Calculated properties

Task: estimate the WC result for a neutral native Sn interstitial in CdSnCl6 (R-3, rhombohedral) (32-atom simulation cell, with respect to the elemental phases) (remark: doubtful: it includes the strain energy of another functional's geometry).
Answer: formation enthalpy -0.26 eV

Task: estimate the HSE06 result for RbMnO4 (Pnma, orthorhombic).
Answer: calculated widest DOS gap near the Fermi level E_F 3.585 eV and calculated electronic gap between occupied and empty levels 3.585 eV

Q: What does HSEsol give for a GdF3(010) slab (Pnma, orthorhombic) (10.4 Å thick film) (remark: doubtful: it includes the strain energy of another functional's geometry)?
A: The surface energy is 0.60 J/m².

Task: estimate the r2SCAN result for a NbW4Mo(100) slab (C2/m, monoclinic) (3.9 Å thick film).
Answer: vacuum work function 4.32 eV

Q: What does r²SCAN+D3(BJ) give for a 2D sheet of Hf2ZrTiS8 (Pm, monoclinic) (2 layers thick)?
A: The calculated band gap is 0.93 eV.

Q: What does SG4 give for a ZrTi4Ir(010) slab (C2/m, monoclinic) (4.5 Å thick film) (remark: doubtful: it includes the strain energy of another functional's geometry)?
A: The surface energy is 1.97 J/m².

Task: estimate the WC result for Ba at the La position in LaPdP (P63/mmc, hexagonal) (sublattice concentration 1/8) (remark: doubtful).
Answer: density of states within about 0.4 eV of the Fermi energy 0.240 states/eV per atom

Task: estimate the HISS result for a neutral missing Ti atom in HfTi2Si2 (P4/mbm, tetragonal) (30-atom supercell).
Answer: density of states within about 0.4 eV of the Fermi energy 0.488 states/eV per atom